{"compound": "CH3CH(CH3)OH on Rh(111) at an initial Cp coverage of 1.9 nm⁻²", "system": "1.57 nm² cell", "method": "RPBE//rev-vdW-DF2", "remark": "the same calculation in rev-vdW-DF2 missed its lab check on clean surfaces; the clean surface's cell may differ in width", "adsorption energy penalty vs. the clean surface (positive = weaker binding) [eV]": 0.23}